DFT results

The reaction [C4H9S]* + LaCp3 → C5H5* + [C4H9S]La(C5H5)2 (LaCp3 = tris(cyclopentadienyl)lanthanum) at a full inhibitor layer of butanethiol (bound by BuSH → C4H9S* + ½ H2; 5.6 per nm²), less one molecule per cell, on clean (100) surface of TiN (lateral cell area 1.78 nm², under 10 Pa of gas) was studied in transition-state theory on optB88-vdW//r2SCAN+rVV10 (remark: not checked against measurements; from a constrained structure, not a true saddle; in the adsorbed product the ligand only bridges to the surface; other bonds change too; the reference layer relaxed to a lower form; the top may be a constrained point on the way into the layer; with estimated vibrations), where its log10 kr (reverse reaction, kr in s⁻¹) at 250 °C equals 10.1.